Computed values

Calculations on the complex formed by gallium on the aluminum site and copper in an interstitial position in α-Al2O3 (R-3c) (charge 0, spin 1/2, about C3 symmetry, nucleus: O with 3 Al at 1.84 to 2.04 Å and 1 Ga at 1.92 Å, 1.92 Å from the atom with the most spin, mean of 3 alike) with r2SCAN on HSE06 geometries (remark: this charge is never the stable one) yield a quadrupole coupling eQVzz/h of ¹⁷O of 2.68 MHz and a net spin on the atom (in its Voronoi cell) of 0.033 electrons.